{"compound": "HfO2", "space_group": "Pca21", "system": "Al on Hf's site next to N on O's site, charge -1, spin 1/2, on the O site with 3 Hf at a mean 2.10 Å, about C1 symmetry, nucleus: Hf with 6 O at 2.02 to 2.31 Å and 1 N at 2.22 Å, 2.22 Å from the atom with the most spin, mean of 2 alike", "method": "HSE06", "remark": "the electron may be partly the host's own; the isotropic part lacks core polarization", "principal ¹⁷⁷Hf hyperfine value (smallest in size) [MHz]": -18.8, "principal ¹⁷⁷Hf hyperfine value (middle in size) [MHz]": -20.0, "principal ¹⁷⁷Hf hyperfine value (largest in size) [MHz]": -21.3}